DFT results

[HSE06 on r2SCAN geometries] amorphous phase of In-Ga-Zn-O with 3:1:1 cation stoichiometry, O atom (bonded to 2 In and 2 Zn; 2.75 Å from the defect) at interstitial H (charge -1; as H on metal; nearest metals Zn at 1.6 Å, In at 1.9 Å, In at 3.0 Å, In at 3.4 Å and In at 3.5 Å) (remark: such values missed their lab check; a learned potential made the glass; usually not the lowest form at this charge): ¹⁷O quadrupolar coupling constant C_Q = 2.22 MHz
[optB88-vdW//rev-vdW-DF2] the reaction 1/2 [RuF5]2(g) + 7/4 Si2H6(g) → RuSi(s) + 5/2 SiH2F2(g) + 11/4 H2(g) (remark: this method missed its lab check, putting depositions too far uphill): ΔE_elec of reaction = -10.90 eV, Gibbs free energy of reaction at 200 °C and 1 bar partial pressure of each gas = -12.64 eV, Gibbs free energy of reaction at 300 °C and 1 bar partial pressure of each gas = -12.98 eV, Gibbs free energy of reaction at 400 °C and 1 bar partial pressure of each gas = -13.32 eV
[HSE06] monoclinic Ga₂O₃, Zn_Ga-Fe_Ga complex, charge +2, spin 3, on the Ga site with 4 O at a mean 1.84 Å and the Ga site with 6 O at a mean 2.00 Å, about C1 symmetry, nucleus: Fe with 6 O at 1.78 to 2.16 Å, part of the defect and with the most spin (remark: the ground state is unsure): net spin within the atom's Voronoi cell = 3.609 electrons, integrated s spin density inside the atomic PAW sphere = 0.017 electrons, net p-electron spin within the atom's projector augmented-wave sphere = 0.025 electrons, Nd↑ − Nd↓ in the atom's PAW sphere = 3.540 electrons
[PBEsol] single Si atom adsorbed on clean InAs(110) (remark: the same calculation in r2SCAN+rVV10 missed its lab check on barriers; the adatom is metastable, as it's lower once it enters or rearranges the surface): hopping diffusion barrier E_hop along the lowest-barrier direction = 0.723 eV, hopping diffusion barrier E_hop along the next-easiest direction after the easiest = 0.968 eV
[HSE06 on r2SCAN geometries] amorphous indium zinc oxide with an atomic In:Zn ratio of 1:3, O atom (bonded to 1 In and 3 Zn; 3.87 Å from the defect) at interstitial H (charge +1; as a hydroxyl; nearest metals Zn at 2.4 Å, Zn at 2.5 Å, Zn at 2.7 Å, In at 2.8 Å and Zn at 3.0 Å) (remark: such values missed their lab check; a learned potential made the glass): ¹⁷O quadrupolar coupling constant C_Q = 0.74 MHz
[r2SCAN-D4/SMD//B3LYP-D4 with no outer waters] the aqueous equilibrium [Ce(H2O)8]³⁺ + C7H3NO4²⁻ ⇌ [Ce(C7H3NO4)(H2O)6]⁺ + 2 H2O, ligand, in any protonation state: dipicolinate (remark: the same calculation in ωB97M-V/SMD missed its lab check; the method's mean absolute error on like measurements is 10.1 log units; Ce's f orbital was held fixed, which can move it by several kJ/mol): binding constant expressed as log10 K at 25 °C = 20.7
[HSE06] h-BN, Asᵢ defect (remark: a lower state may be missing; the host's gap may be too narrow; this method missed its lab check): E(-/3-) - E_VBM = 4.61 eV, E_CBM - E(-/3-) = 0.91 eV
[RPBE on rescaled r2SCAN geometries] cubic HfN (hafnium nitride) (Fm3̄m), bound P–vacancy pair, with the vacancy on the Hf site, (remark: not checked against measurements; the small cell strains the interstitial, raising its energy): common logarithm of the vacancy content per matrix atom that puts half of the P in P–vacancy complexes at 100 °C = -30.5, common logarithm of the vacancy content per matrix atom that puts half of the P in P–vacancy complexes at 400 °C = -17.2, common logarithm of the vacancy content per matrix atom that puts half of the P in P–vacancy complexes at 800 °C = -11.0
[r2SCAN+rVV10] wurtzite-structured Al₀.₈₆B₀.₁₄N(0001) thin film with ruthenium (0001) top and bottom electrodes shorted together, 8 cation planes thick, ordered alloy with zigzag chains of the minority cation, hcp Ru strained to the film, single domain, planes numbered from the interface P points away from (remark: not checked against measurements; an interface reacted): mean cation Bader charge q_Bader in cation plane 1 = 2.36 e, mean cation Bader charge q_Bader in cation plane 2 = 2.36 e, mean cation Bader charge q_Bader in cation plane 3 = 2.36 e, mean cation Bader charge q_Bader in cation plane 4 = 2.36 e, mean cation Bader charge q_Bader in cation plane 5 = 2.36 e, mean cation Bader charge q_Bader in cation plane 6 = 2.36 e
[HSE06] alpha-quartz GeO2 (P3121), S on O's site, in its lowest form at each charge (remark: not checked against measurements): defect relaxation volume for q = 0 = 17.4 Å^3, strain derivative of the formation energy in charge state 0 under tensile biaxial strain in the (001) plane = -58 meV/%, strain sensitivity of the defect formation energy under [100] uniaxial tensile stress, signed minimum over orientations (q = 0) = -48 meV/%, dE_f/dε for uniaxial stress ∥ [100] (ε > 0 in tension, q = 0, max. over orientations) = -8 meV/%
[HSE06 on r2SCAN geometries] amorphous phase of In-Ga-Zn-O with 2:1:3 cation stoichiometry, H atom (neighbours Zn at 1.72 Å (which has 4 O), Zn at 1.81 Å (4 O); nearest O at 2.57 and 2.65 Å; H at 1.59 Å) at two interstitial H from a split H2 (charge 0; as one H on metal and a hydroxyl; the metals nearest to either H are Zn at 1.7 Å, Zn at 1.8 Å, Zn at 2.2 Å, In at 2.6 Å and In at 2.8 Å) (remark: such values missed their lab check, which had only other elements; a learned potential made the glass): ²H NMR quadrupolar coupling parameter C_Q = 0.049 MHz, electric-field-gradient (EFG) asymmetry η = 0.35
[r2SCAN+rVV10] layered hexagonal (held flat) ZnO with Li on 16.7% of the cation sites and Sc on 16.7% of the cation sites, stress-free, one quasi-random Zn32Li8Sc8O48 cell: effective coordination number of zinc = 4.4, mean bond length of zinc atoms = 2.023 Å, effective coordination number of lithium = 4.3, mean bond length of lithium atoms = 2.051 Å, effective coordination number of scandium = 4.7, mean bond length of scandium atoms = 2.034 Å
[r2SCAN with semicore states] In₂O₃ in the amorphous state, In atom (bonded to 6 O at 2.12 to 2.28 Å), pristine structure from quench run 7 (remark: such values missed their lab check, which had only other elements; a learned potential made the glass): ¹¹⁵In quadrupole coupling C_Q (eQV_zz/h) = 210 MHz
[r2SCAN+rVV10] CaMgSi₂O₆ in the amorphous state, reaction Mg-O + NH3 → Mg-NH2 + H-O of one molecule with one Mg-O bond, at one 2.1 Å bond picked for a low transition state, with the attacked Mg bonded to 5 O, and the leaving O to 1 Si, 2 Mg and 1 Ca at angles of 94°, 96° and 163° to the bond (remark: this method missed its lab check on reaction energies; a learned potential made the glass; other bonds change too; the search is unsure in glasses with a metal): Gibbs free energy of reaction at 25 °C with each gas at 1 bar = 0.91 eV, Gibbs free energy of reaction at 400 °C with each gas at 1 bar = 1.54 eV, Gibbs free energy of reaction at 900 °C with each gas at 1 bar = 2.34 eV
[r2SCAN ΔSCF] monoclinic HfO₂ (P2₁/c), Sr_Hf-Al_Hf complex, charge -3, atom: Al with 6 O at 1.80 to 2.22 Å, part of the defect (remark: such values missed their lab check, which had only other elements): Al 2p core-level binding energy shift relative to substitutional Al on the Hf site in charge state -1 = -0.74 eV, Al 2p BE shift due to initial-state effects, relative to the Al-on-Hf defect at q = -1 = -0.77 eV, core-hole screening contribution to the Al 2p binding-energy shift with respect to substitutional Al_Hf with charge -1 = 0.03 eV
[optB88-vdW//rev-vdW-DF2] Ti(C₆H₆)₂(ads) → Ti(C₆H₆)(ads) + C₆H₆(ads) on Si-terminated TiSi₂(111) (C54 phase) precovered with 13.2×10¹⁴ H atoms/cm², slab area 1.82 × 10⁻¹⁴ cm² per cell (remark: the same calculation in rev-vdW-DF2 missed its lab check on clean surfaces' barriers; the surface itself rearranges; the layer rearranges into a lower form than its reference; the layer has a lower arrangement that the search missed; counts from the reactant's rearranged layer; the search may have missed a lower arrangement of the layer; may include a further rebuilding of the surface; DFT didn't follow the whole path; the saddle is mainly another motion than the bond's breaking): activation barrier relative to the adsorbed reactant = 0.59 eV
[rev-vdW-DF2] amorphous InGaZnO₄ surface with 6.9 OH groups per nm², band of the W-F stretch of F bonded to W (mixed with the bend of OH bonded to two Zn; the lower in wavenumber of 2 such; 2 modes per cell) at the reacting site after the step O-H* + WF6 → O-WF5* + HF, computational cell 1.2 nm² in area (remark: not checked against measurements; one small patch, and a learned potential made the glass; the product may have lower forms): surface-normal component of the infrared intensity per cell = 35 km/mol
[r2SCAN+rVV10] (110) surface of molybdenum with a 2×1 superstructure of oxygen in threefold hollows at half-monolayer coverage, C atom (in C3H8N; bonded to 2 H, N and C) of reacted Zr(NEtMe)4 (split into C9H24N3Zr (on Mo and O) and C3H8N (on Mo)), at a coverage of 0.55/nm² (remark: other products may be lower): d_C-H = 1.10 Å, d_C-N = 1.48 Å, bonded C–C distance = 1.52 Å, z − z(top heavy atom of the adsorbate-free surface) = 1.7 Å
[DD-PBE0 on HSE06 geometries] HfZrO₄ (hafnium zirconium oxide) (Pc), Ta_Hf-Mg_Hf complex, ferroelectric orthorhombic phase with alternating (001) planes of Hf and Zr, q = -2, S = 1/2, near-C1 symmetry: total spin population on the Hf atoms = 0.01 electrons, total spin population on the Mg atoms = 0.00 electrons, total spin population on the O atoms = 0.23 electrons, total spin population on the Ta atoms = 0.67 electrons, total spin population on the Zr atoms = 0.08 electrons
[optB88-vdW//rev-vdW-DF2] SiHI₂ adsorbed on Si-terminated CoSi₂(111) precovered with 5.4 Co per nm², slab area 1.12 × 10⁻¹⁴ cm² per cell (remark: the same calculation in rev-vdW-DF2 missed its lab check on clean surfaces): reaction energy to form it from the gases HI, SiH₄ and H₂ = -4.44 eV
[r2SCAN+rVV10] α-cristobalite SiO2(101) with 4.9 single silanols per nm², band of the bend of CH bonded to two C and Ru (mixed with the C-C stretch of CH bonded to two C and Ru; the highest in wavenumber of 5 such; 2 modes per cell) at the reacting site before the step O-Ru(C5H5)* + H2O + H2O → O-Ru(OH)* + CpH + H2O (earlier: RuCp2 binds at O-H and loses Cp as CpH), 1.6 nm² cell (remark: such values missed their lab check in r2SCAN+rVV10): lower end of the band's harmonic frequency range = 1407 1/cm, highest harmonic frequency in the band = 1427 1/cm
[r2SCAN with HSE06 band edges] monoclinic ScAl₇N₈ (scandium aluminum nitride) (Cm), Asᵢ defect, ordered alloy (remark: a lower state may be missing; the guest may have taken a host atom's site; the host's gap may be too narrow; not converged with the cell's size): E_CBM - E(-/3-) = 0.34 eV
[HSE06//r2SCAN+rVV10] asymmetric-dimer Si₀.₅Ge₀.₅(100)-p(2×2) dosed from the pristine state to 0.8 adsorbed O per nm², periodic surface cell, 1.23 nm² in area (remark: a rebuilt layer, which a real surface needn't reach; one random arrangement of the alloy; r2SCAN+rVV10 missed its lab check on level shifts): shift of the vacuum level from the unmodified surface, relative to the potential deep in the slab = 0.01 eV
[HSE06 ΔSCF on r2SCAN geometries] diamond cubic Si, Niᵢ-S_Si complex, charge +2, atom: S with 1 Ni at 2.16 Å and 3 Si at 2.31 to 2.55 Å, part of the defect (remark: such values missed their lab check, which had only other elements; one k-point can split like atoms by about 0.3 eV; less sure, as charge may have moved towards the hole): S 2p core-level binding energy shift relative to substitutional S on the Si site in charge state 0 = 1.12 eV
[DD-r2SCAN] alpha-Al₂O₃, Pb_Al defect, spin magnetic moments of 1 and 0 μB in charge states 0 and -1, respectively: acceptor ionization energy (0/-) = 5.37 eV, E_CBM - E(0/-) = 4.78 eV
[rev-vdW-DF2//r2SCAN+rVV10] β-Si3N4(0001) with 6.0 NH2 and 6.0 NH per nm², reaction N-H* + FeCp2 → N-Fe(C5H5)* + CpH (first ligand exchange), 1.50 nm² cell (remark: r2SCAN+rVV10 missed its lab check on barriers; a spin crossing wasn't calculated; its electronic state is in doubt): activation energy with respect to the adsorbed reactant = 3.21 eV, relative energy of the transition state (zero = separated reactants) = 2.75 eV, reverse reaction barrier relative to the adsorbed product state = 1.38 eV, effective energy barrier including the desorption step (largest climb from any state to any later state) = 3.21 eV
[r²SCAN] amorphous gallium zinc oxide with an atomic Ga:Zn ratio of 1:2, 10 non-hydroxyl O atoms (those within 4 Å of the defect) at interstitial H (charge -1; as a hydroxyl; nearest metals Zn at 2.4 Å, Ga at 2.6 Å, Zn at 2.6 Å, Ga at 2.6 Å and Zn at 3.0 Å) (remark: not checked against measurements; a learned potential made the glass; metals trap two of the electrons, and in HSE06 such forms are almost never as stable as charge +1; without the cell's charged background, about 0.2 eV higher per unit of positive charge): site-averaged initial-state O 1s CLBE shift relative to the same sites without the defect = -0.12 eV
[LAK on r2SCAN geometries] amorphous gallium zinc oxide with an atomic Ga:Zn ratio of 2:1, Ga atom (bonded to 4 O; 2.91 Å from the defect) at interstitial H (charge -1; as H on metal; nearest metals Zn at 1.6 Å, Ga at 1.8 Å, Ga at 2.9 Å, Zn at 3.1 Å and Zn at 3.2 Å) (remark: such values missed their lab check; a learned potential made the glass; usually not the lowest form at this charge): C_Q(⁷¹Ga) = -21.0 MHz
[PBEsol] clean Ru(0001) surface, band of the C-H stretch of CH3 bonded to N (the highest in wavenumber of 3 such; 2 modes per cell) at the reacting site after the step SiMe3* → SiMe2* + Me* (earlier: SiMe3(NMe2) dissociates at its bond to NMe2), computational cell 1.0 nm² in area (remark: the product may have lower forms): ⟨d⟩ of the stretching bonds = 1.110 Å
[r²SCAN] hexagonal Y (P6₃/mmc), (0001) cleavage, cleaved between atomic layers spaced 2.85 Å apart (remark: a lower, probably false magnetic state was set aside): cleavage stress σ at an opening of 0.15 Å (unrelaxed) = 3.32 GPa, cleavage stress σ at an opening of 0.3 Å (unrelaxed) = 5.52 GPa, cleavage stress σ at an opening of 0.45 Å (unrelaxed) = 6.64 GPa, cleavage stress σ at an opening of 0.6 Å (unrelaxed) = 6.96 GPa, cleavage stress σ at an opening of 0.8 Å (unrelaxed) = 7.63 GPa, cleavage stress σ at an opening of 1.05 Å (unrelaxed) = 8.30 GPa
[r2SCAN+rVV10] a shorted capacitor of polar (Pca21) Hf0.5Zr0.5O2 (111) between Rh(111) electrodes, 6 cation planes thick, ordered alloy, fcc Rh strained to fit the film, abrupt single-domain model, polarization counted from cubic fluorite, with 1/2 F added for each outermost cation at its top interface, polarized away from the top interface (remark: not checked against measurements; includes any change in the interface's reconstruction): energy change from the stoichiometric interface (relative to F2 at 0 K, uncorrected) = -3.17 eV per F added
[DD-RSH-CAM] Zn4SeS3 (P-43m), Ir on Zn's site, an ordered alloy (remark: spin-orbit coupling matters here, and is left out; less sure for a partly filled d or f shell; a charge may not be stable): E(-/2-) - E_VBM = 3.46 eV, E_CBM - E(-/2-) = 0.25 eV